Calculated properties

The (N_O–Al_Hf) defect complex in monoclinic HfO2 (charge +1, spin 1/2, on the O site with 3 Hf at a mean 2.08 Å, about C1 symmetry, nucleus: Hf with 7 O at 2.03 to 2.27 Å, 4.38 Å from the atom with the most spin) was studied in DD-PBE0 on HSE06 geometries (remark: this charge is never the stable one), where its Voronoi atomic spin population ρ equals 0.002 electrons.
The (Va_Si–N_Si) defect complex in diamond cubic Si (Fd-3m, no. 227) (charge 0, spin 1/2, about Cs symmetry, nucleus: Si with 4 Si at 2.35 to 2.37 Å, 3.82 Å from the atom with the most spin, mean of 2 alike) was studied in HSE06, where its Voronoi atomic spin population ρ equals 0.036 electrons, its s-orbital spin population in the atom's PAW sphere equals 0.003 electrons, its p contribution to the site's PAW-sphere spin magnetisation equals 0.013 electrons and its d-orbital spin population in the atom's PAW sphere equals 0.001 electrons.
The (Va_Si–Ti_Si) defect complex in 4H-SiC (4H polytype, charge -3, spin 1/2, on the hexagonal site of Si and the quasi-cubic site of Si, about C1 symmetry, nucleus: Si with 4 C at 1.83 to 1.91 Å, 1.83 Å from the atom with the most spin, the lower in isotropic coupling's size of 2 such) was studied in r2SCAN on HSE06 geometries, where its Voronoi atomic spin population ρ equals 0.007 electrons.
Y_Si in alpha-quartz SiO2 (P3_221, no. 154) (charge +1, spin 1, about C1 symmetry, nucleus: Y with 7 O at 1.99 to 2.74 Å, part of the defect, 3.24 Å from the atom with the most spin) was studied in HSE06 (remark: a lower, rearranged state exists), where its Voronoi atomic spin population ρ equals -0.007 electrons, its s-orbital spin population in the atom's PAW sphere equals -0.001 electrons, its p contribution to the site's PAW-sphere spin magnetisation equals -0.003 electrons and its d-orbital spin population in the atom's PAW sphere equals -0.010 electrons.
Within PBEsol on HSE06 geometries, interstitial Fe in zinc-blende SiGe (F-43m) (an ordered alloy, charge 0, spin 1, about Td symmetry, nucleus: Si with 4 Ge at 2.40 Å, 8.2 Å from the atom with the most spin, mean of 24 alike) is found to have a Voronoi atomic spin population ρ of -0.001 electrons.
O_i in β-Si3N4 (charge -1, spin 1/2, about Cs symmetry, nucleus: Si with 4 N at 1.72 to 1.74 Å, 2.82 Å from the atom with the most spin, mean of 2 alike) was studied in PBEsol on HSE06 geometries (remark: this charge is never the stable one), where its Voronoi atomic spin population ρ equals 0.001 electrons.
Within HSE06, the (Zn_Ga–Si_Ga) defect complex in monoclinic indium gallium zinc oxide (InGaZnO4) (P2/m, no. 10) (Ga and Zn ordered in rows, charge +1, spin 1/2, about C1 symmetry, nucleus: Zn with 5 O at 1.95 to 2.17 Å, part of the defect, 2.15 Å from the atom with the most spin) is found to have a Voronoi atomic spin population ρ of -0.004 electrons, a s-orbital spin population in the atom's PAW sphere of -0.002 electrons, a p contribution to the site's PAW-sphere spin magnetisation of -0.004 electrons and a d-orbital spin population in the atom's PAW sphere of 0.003 electrons.
Within PBEsol on HSE06 geometries, Mg_In in bixbyite In2O3 (charge 0, spin 1/2, on the In site with 6 O at a mean 2.19 Å, about C2 symmetry, nucleus: Mg with 6 O at 2.09 to 2.17 Å, part of the defect, 2.09 Å from the atom with the most spin) (remark: a lower, rearranged state exists) is found to have a Voronoi atomic spin population ρ of -0.005 electrons.
Va_Al in θ-Al2O3 (C2/m, no. 12) (charge -1, spin 1, on the Al site with 4 O at a mean 1.77 Å, about C2h symmetry, nucleus: Al with 4 O at 1.73 to 1.80 Å, 3.2 Å from the atom with the most spin, mean of 2 alike) was studied in DD-PBE0 on HSE06 geometries, where its Voronoi atomic spin population ρ equals -0.001 electrons.
C_O in rutile SnO2 (P4_2/mnm, no. 136) (charge -1, spin 1/2, about C2v symmetry, nucleus: C with 3 Sn at 2.06 to 2.08 Å, part of the defect and with the most spin) was studied in r2SCAN on HSE06 geometries, where its Voronoi atomic spin population ρ equals 0.885 electrons.
Va_Hf in zircon-type HfSiO4 (charge +2, spin 1, about C2 symmetry, nucleus: Hf with 8 O at 2.11 to 2.29 Å, 4.23 Å from the atom with the most spin, mean of 2 alike) was studied in HSE06 (remark: the state is in doubt), where its Voronoi atomic spin population ρ equals 0.000 electrons.
Within DD-PBE0 on HSE06 geometries, the (Va_O–Va_Hf) defect complex in monoclinic hafnium zirconium oxide (HfZrO4) (Pc, no. 7) (polar orthorhombic phase, Hf and Zr in alternate (001) planes, charge -1, spin 1/2, on the O site with 2 Hf and 1 Zr at a mean 2.11 Å, about C1 symmetry, nucleus: Hf with 8 O at 2.05 to 2.70 Å, 2.7 Å from the atom with the most spin) (remark: this charge is never the stable one) is found to have a Voronoi atomic spin population ρ of -0.008 electrons.